Calculated properties

| Compound | Space group | Theory | Vickers hardness (empirical model) [GPa] | Aggregate compressional wave velocity VP [km s⁻¹] | Transverse sound velocity vt of the polycrystalline aggregate [km s⁻¹] | θD from the mean sound velocity [K] | lab value |
|---|---|---|---|---|---|---|---|
| Al₃N₂P | P3m1 | DFT-PBEsol | 8.966 | 8.437 | 4.497 | 633.1 | - |
| zincblende gallium antimonide | - | DFT-PBEsol | 4.641 | 4.076 | 2.350 | 254.1 | Knoop hardness 450 kgf/mm² (300 K), longitudinal speed of sound 4.26 km/s (298 K), transverse speed of sound 2.52 km/s, Debye temperature 265 K |
| B4AsN3 | P-43m | DFT-PBEsol | 35.75 | 11.63 | 7.395 | 1227 | - |